rhombohedral Na₂ScO₆I (R3̄, No. 148) by rVV10 (remark: doubtful) → hole mass (harmonic mean over directions) 4.092 m_e